Calculated properties

| crystal | system | theory | remark | result |
|---|---|---|---|---|
| a bilayer of H-MoSTe (Te-Mo-S from the bottom) on H-MoSTe (S-Mo-Te from the bottom) in AbA BcB stacking | sites lettered from the bottom, anions in capitals | HSE06-D3(BJ) on r2SCAN+rVV10 geometries | not checked against measurements | electrostatic potential step (vacuum above minus below) -19.1 mV |
| antiparallel bilayer of CdI2-type ZnBr2 on SnS2 midway between AbC AcB and AbC BaC stacking | stacking order: bottom → top, anions: uppercase, in-plane lattices: strained to match | rev-vdW-DF2 | not checked against measurements | electrostatic potential step (vacuum above minus below) 106.3 mV |
| bilayer of GaSe-type Ga2SSe (S-Ga-Ga-Se from the bottom) midway between AbbA BccB and AbbA CaaC stacking | site letters run upward through the stack, cations lowercase and anions uppercase | rev-vdW-DF2 | not checked against measurements | electrostatic potential step (vacuum above minus below) 501.9 mV |
| ZrSSe stacked AbC BaC on a ZrS2 layer, its S side down and Se side up (S-Zr-Se) | stacking order: bottom → top, anions: uppercase, in-plane lattices: strained to match | HSE06-D3(BJ) on r2SCAN+rVV10 geometries | not checked against measurements | electrostatic potential step (vacuum above minus below) -53.7 mV |
| bilayer of BiTeCl (Te-Bi-Cl from the bottom) midway between AbC AcB and AbC BaC stacking | site letters run upward through the stack, cations lowercase and anions uppercase | rev-vdW-DF2 | not checked against measurements | electrostatic potential step (vacuum above minus below) -1949.1 mV |
| parallel bilayer of GaSe-type AlS on HfS2 midway between AbC AbbA and AbC BccB stacking | stacking order: bottom → top, anions: uppercase, in-plane lattices: strained to match | HSE06-D3(BJ) on r2SCAN+rVV10 geometries | not checked against measurements | electrostatic potential step (vacuum above minus below) 26.7 mV |
| bilayer of H-WSTe (S-W-Te from the bottom) in AbA BaB stacking | site letters run upward through the stack, cations lowercase and anions uppercase | optB86b-vdW | not checked against measurements; rough, as the gap is nearly or fully closed | electrostatic potential step (vacuum above minus below) 2609.7 mV; interlayer shear mode of rigid layers 16.0 cm-1; interlayer breathing mode of rigid layers 27.0 cm-1 |
| bilayer of H-MoSTe (Te-Mo-S from the bottom) on MoSe2 in AbA AbA stacking | stacking order: bottom → top, anions: uppercase, in-plane lattices: strained to match | rev-vdW-DF2 | not checked against measurements | electrostatic potential step (vacuum above minus below) -1346.1 mV |